First-principles data

We ran r²SCAN on tetragonal BMo and found that its lattice constant a is 3.115 Å, its lattice constant c is 16.97 Å, its density is 8.613 g/cm³, its mean distance to the nearest neighbour is 2.089 Å and its mean distance from Mo to its 7 nearest neighbours is 2.346 Å. Measurements on it find a = 3.11, c = 16.97 Å (α, BMo type) and a density of 8.8 g/cm³ (α).